compound, symmetry, method, mixing enthalpy with respect to Pbcn TiO2 and Pbcn SnO2 [meV/atom]
Ti3Sn5O16, C2, r2SCAN, 15.59